Simulation summary

[r2SCAN on r2SCAN+rVV10 geometries] bare In0.5Ga0.5As(110), reacted H2O2 (split into OH (on As) and OH (on Ga)), coverage 0.69 per nm² (remark: the alloy is an ordered stand-in; other products may be lower): adsorbate-induced VL shift vs. the surface before adsorption = 0.02 eV
[r2SCAN on r2SCAN+rVV10 geometries] bare Si(100), with buckled dimers (p(2×2)), reacted SiH2(NEt2)2 (split into C4H12NSi (on Si) and C4H10N (on Si)), coverage 0.42 per nm² (remark: other products may be lower): adsorbate-induced VL shift vs. the surface before adsorption = -0.80 eV